- TiVGaC in P63mc: DFT-r2SCAN volume per atom 13 Å3/atom